DFT results

formula, symmetry, functional, remark, result
Li2SrSnS4, No. 121, r²SCAN, signs depend on the cell's orientation, second-harmonic coefficient (d14) -7.99 pm/V
barium titanate, No. 20, r²SCAN, signs depend on the cell's orientation, second-harmonic coefficient (d14) 1.20 pm/V
Se2F, No. 1, r²SCAN, signs depend on the cell's orientation, second-harmonic coefficient (d23) -9.25 pm/V; second-harmonic coefficient (d22) 5.35 pm/V; second-harmonic coefficient (d12) 4.94 pm/V; second-harmonic coefficient (d14) -0.99 pm/V
MgGaF5, C2221, r²SCAN, signs depend on the cell's orientation, second-harmonic coefficient (d14) -0.02 pm/V
BiAl(BO3)2, No. 5, r²SCAN, signs depend on the cell's orientation, second-harmonic coefficient (d14) -2.41 pm/V; second-harmonic coefficient (d22) -1.99 pm/V; second-harmonic coefficient (d16) -0.22 pm/V; second-harmonic coefficient (d23) 0.12 pm/V
BaAgInF6, P312, r²SCAN, signs depend on the cell's orientation, second-harmonic coefficient (d22) 0.28 pm/V
K6MgO4, No. 186, r²SCAN, signs depend on the cell's orientation, second-harmonic coefficient (d33) -2.29 pm/V; second-harmonic coefficient (d31) -0.11 pm/V
LaY3Sc4O12, Pm, r²SCAN, signs depend on the cell's orientation, second-harmonic coefficient (d11) 0.62 pm/V; second-harmonic coefficient (d31) -0.30 pm/V; second-harmonic coefficient (d12) -0.29 pm/V; second-harmonic coefficient (d33) 0.28 pm/V; second-harmonic coefficient (d13) 0.03 pm/V; second-harmonic coefficient (d32) 0.01 pm/V